First-principles data

Ni<sub>3</sub>Sn (No. 194), r2SCAN-relaxed structure by hybrid DFT (HSE06) => areal ballistic conductance for transport normal to the (0001) plane 0.855 ×10¹⁵ S/m², areal ballistic conductance for transport normal to the (10-10) plane 0.472 ×10¹⁵ S/m², areal ballistic conductance for transport normal to the (11-20) plane 0.494 ×10¹⁵ S/m², areal ballistic conductance for transport normal to the (10-11) plane 0.692 ×10¹⁵ S/m²